germanium
functional: DFT-r2SCAN
remark: without LO-TO splitting
top zone-centre optical mode: 297 cm-1
expt.: highest zone-centre phonon 301 cm⁻¹ (diamond type, Raman scattering)

barium hexatitanate [#2]
functional: r2SCANh
remark: without LO-TO splitting
top zone-centre optical mode: 867 cm-1

cristobalite-type BPO4 [I-4]
functional: DFT-HSE06
remark: without LO-TO splitting
top zone-centre optical mode: 1154 cm-1

Ti$_{3}$Mg$_{2}$O$_{8}$ [#186]
functional: r2SCANh
remark: without LO-TO splitting
top zone-centre optical mode: 749 cm-1